Formula & Space group & Method & Remark & ΔE relative to R-3c [meV/atom] \\
\hline
CO2 & Fm-3m & hybrid DFT (HSE06) & doubtful: it includes the strain energy of another functional's geometry & 4282 \\